{"compound": "isolated V adatom on F-passivated Si(111) with one F per top-layer Si atom", "method": "DFT-PBEsol", "remark": "the same calculation in r2SCAN+rVV10 missed its lab check on metal adatoms; an idealized termination", "adsorption energy relative to the free atom (negative = bound) [eV]": -2.667}
{"compound": "one adsorbed Os atom on an Ti(0001) substrate", "method": "r2SCAN+rVV10", "remark": "this method missed its lab check on metal adatoms", "adsorption energy relative to the free atom (negative = bound) [eV]": -7.755}
{"compound": "single Zr adatom on a bare wurtzite ZnO (10-10) slab", "method": "HSE06+D3(BJ)//r2SCAN+rVV10", "remark": "the same calculation in r2SCAN+rVV10 missed its lab check on metal adatoms; the adatom is metastable, as it's lower once it enters or rearranges the surface; the program warned about an electronic state", "adsorption energy relative to the free atom (negative = bound) [eV]": -4.964}
{"compound": "a single Mo adatom on bare C54-TiSi2(001)", "method": "rev-vdW-DF2", "remark": "the same calculation in r2SCAN+rVV10 missed its lab check on metal adatoms; the adatom is metastable, as it's lower once it enters or rearranges the surface; the thin slab distorts; the surface is metastable, as it has a lower form", "adsorption energy relative to the free atom (negative = bound) [eV]": -4.812}
{"compound": "single Mg adatom on clean GaAs(110)", "method": "HSE06+D3(BJ)//r2SCAN+rVV10", "remark": "the same calculation in r2SCAN+rVV10 missed its lab check on metal adatoms", "adsorption energy relative to the free atom (negative = bound) [eV]": -1.605}
{"compound": "one adsorbed N atom on an W(211) substrate", "method": "DFT-PBEsol", "remark": "not checked against measurements", "adsorption energy relative to the free atom (negative = bound) [eV]": -7.219}
{"compound": "single Cu adatom on the Al(111) surface whose outermost layer is one-quarter W", "method": "r2SCAN+rVV10", "remark": "this method missed its lab check on metal adatoms; the adatom is metastable, as it's lower once it enters or rearranges the surface; the added element's arrangement is assumed", "adsorption energy relative to the free atom (negative = bound) [eV]": -3.212}
{"compound": "a single Cr adatom on Ni(100)", "method": "r2SCAN+rVV10", "remark": "this method missed its lab check on metal adatoms", "adsorption energy relative to the free atom (negative = bound) [eV]": -3.031}
{"compound": "single C adatom on clean InP(110)", "method": "DFT-PBEsol", "remark": "not checked against measurements; the adatom is metastable, as it's lower once it enters or rearranges the surface", "adsorption energy relative to the free atom (negative = bound) [eV]": -5.046}
{"compound": "a single Zn adatom on monolayer h-BN", "method": "DFT-PBEsol", "remark": "the same calculation in r2SCAN+rVV10 missed its lab check on metal adatoms", "adsorption energy relative to the free atom (negative = bound) [eV]": -0.049}
{"compound": "single Co adatom on the Cu(111) surface whose outermost layer is one-quarter Zr", "method": "r2SCAN+rVV10", "remark": "this method missed its lab check on metal adatoms; the adatom is metastable, as it's lower once it enters or rearranges the surface; functionals disagree on its spin; the added element's arrangement is assumed", "adsorption energy relative to the free atom (negative = bound) [eV]": -3.622}
{"compound": "lone Ga adatom on Ti-terminated TiN(111) with nothing else adsorbed", "method": "r2SCAN+rVV10", "remark": "this method missed its lab check on metal adatoms; the slab's magnetism may be an artefact", "adsorption energy relative to the free atom (negative = bound) [eV]": -3.575}
{"compound": "one adsorbed Ag atom on an Ta(100) substrate", "method": "DFT-PBEsol", "remark": "the same calculation in r2SCAN+rVV10 missed its lab check on metal adatoms", "adsorption energy relative to the free atom (negative = bound) [eV]": -3.276}
{"compound": "isolated S adatom on a 1T-PtSe₂ monolayer", "method": "r2SCAN+rVV10", "remark": "not checked against measurements", "adsorption energy relative to the free atom (negative = bound) [eV]": -2.076}
{"compound": "a single Ir adatom on monolayer MoS2", "method": "HSE06+D3(BJ)//r2SCAN+rVV10", "remark": "the same calculation in r2SCAN+rVV10 missed its lab check on metal adatoms", "adsorption energy relative to the free atom (negative = bound) [eV]": -3.084}
{"compound": "isolated Ag(ads) on biaxially strained Ir(111) (ε = −1.5%, compressive)", "method": "RPBE", "remark": "the same calculation in r2SCAN+rVV10 missed its lab check on metal adatoms", "adsorption energy relative to the free atom (negative = bound) [eV]": -2.015}
{"compound": "a single Na adatom on monolayer 1T-ZrS2", "method": "DFT-PBEsol", "remark": "the same calculation in r2SCAN+rVV10 missed its lab check on metal adatoms", "adsorption energy relative to the free atom (negative = bound) [eV]": -2.634}
{"compound": "isolated Os adatom on monolayer-H-covered diamond(111), one H bonded to each top C atom", "method": "r2SCAN+rVV10", "remark": "this method missed its lab check on metal adatoms; the adatom is metastable, as it's lower once it enters or rearranges the surface; it has partly or wholly broken a bond of the surface", "adsorption energy relative to the free atom (negative = bound) [eV]": -1.573}
{"compound": "lone Co adatom on W-terminated WC(0001) with nothing else adsorbed", "method": "rev-vdW-DF2", "remark": "the same calculation in r2SCAN+rVV10 missed its lab check on metal adatoms", "adsorption energy relative to the free atom (negative = bound) [eV]": -4.718}
{"compound": "single Co adatom on bare rutile TiO2(110)", "method": "rev-vdW-DF2", "remark": "the same calculation in r2SCAN+rVV10 missed its lab check on metal adatoms; the adatom is metastable, as it's lower once it enters or rearranges the surface; depends on the slab's thickness", "adsorption energy relative to the free atom (negative = bound) [eV]": -2.814}
{"compound": "isolated Ag adatom on Ru(0001) under 3% biaxial tensile strain", "method": "r2SCAN+rVV10", "remark": "this method missed its lab check on metal adatoms", "adsorption energy relative to the free atom (negative = bound) [eV]": -3.028}
{"compound": "a single Pb adatom on monolayer WS2", "method": "rev-vdW-DF2", "remark": "the same calculation in r2SCAN+rVV10 missed its lab check on metal adatoms", "adsorption energy relative to the free atom (negative = bound) [eV]": -0.993}
{"compound": "single Al adatom on clean InAs(110)", "method": "r2SCAN+rVV10", "remark": "this method missed its lab check on metal adatoms; a lower site may have been missed; the adatom is metastable, as it's lower once it enters or rearranges the surface", "adsorption energy relative to the free atom (negative = bound) [eV]": -2.358}
{"compound": "one adsorbed Re atom on an Au(100) substrate", "method": "r2SCAN+rVV10", "remark": "this method missed its lab check on metal adatoms; the adatom is metastable, as it's lower once it enters or rearranges the surface", "adsorption energy relative to the free atom (negative = bound) [eV]": -3.913}